{"formula": "Mo17O47", "sg": "P1", "xc": "r²SCAN+U", "states at the Fermi level per eV per atom of its element (Mo 4d)": 0.16, "states at the Fermi level per eV per atom of its element (O 2p)": 0.027}
{"formula": "Y2Zr", "sg": "C2/m", "xc": "r2SCAN meta-GGA", "net magnetic moment [μB/atom]": 0.0}
{"formula": "CuSb2F12", "sg": "P-1", "xc": "r²SCAN+rVV10", "bulk over shear modulus": 1.77, "longitudinal sound speed [km/s]": 3.31, "transverse sound speed [km/s]": 1.88, "mean sound speed [km/s]": 2.09, "Debye temperature [K]": 266, "minimum lattice thermal conductivity [W/(m K)]": 0.72}
{"formula": "MgAgGa", "sg": "I4mm", "xc": "r2SCAN meta-GGA", "nearest neighbours (Mg–Ga) [Å]": 2.82, "nearest neighbours (Mg–Ag) [Å]": 2.85}
{"formula": "Li2NpPuN4", "sg": "I-4m2", "case": "Np-237 Mossbauer data", "xc": "r2SCAN meta-GGA", "isomer shift against NpAl2 (Np) [mm/s]": -47}
{"formula": "Ho2CuB4O10", "sg": "P2_1/c", "xc": "r2SCAN meta-GGA", "electron mass (at 20° from [101]) [m_e]": 12, "electron mass (along b) [m_e]": 23, "electron mass (at 18° from [10−1]) [m_e]": 26}
{"formula": "ScHfS3", "sg": "P21/m", "xc": "r2SCAN meta-GGA", "electrons per atom (filled shells, Sc 3d)": 1.8, "electrons per atom (filled shells, Hf 5d)": 2.8, "electrons per atom (filled shells, S 3p)": 4.7, "band centre from the Fermi level (filled shells, S 3p) [eV]": -4.40}
{"formula": "Ca2YGa8", "sg": "Immm", "xc": "r2SCAN meta-GGA", "permittivity at 633 nm (ε1)": 3.0, "permittivity at 633 nm (ε2)": 24}